Simulation summary

* NbWSi4 (Cmmm): PBEsol lowest q = 0 optical phonon frequency ν_opt (minus sign if imaginary) 164.6 cm^-1, electron-phonon coupling parameter 0.211, electronic mean free path ℓ at 300 K 14.20 nm
* NbSiC2 (#115): PET-OMAD-S (machine-learned potential) (remark: without LO-TO splitting) ω_max(Γ) 763 cm^-1
* AlB2-type NbB2 (P6/mmm), -1% biaxial strain in the (11-20) plane: PBEsol calculated bandgap 0.00 eV; vs experiment: unstrained NbB2 (AlB2 type, P6/mmm): band gap = 0 eV (a metal, no gap)
* Hf2CSn MAX phase (#194): PBEsol density 11.94 g/cm³, mean nearest-neighbour distance 2.459 Å, unit-cell parameter a 3.303 Å, c 14.35 Å, avg. NN distance at the Hf site (3 neighbors) 2.265 Å; vs experiment: density = 11.8 g/cm³, a = 3.32, c = 14.388 Å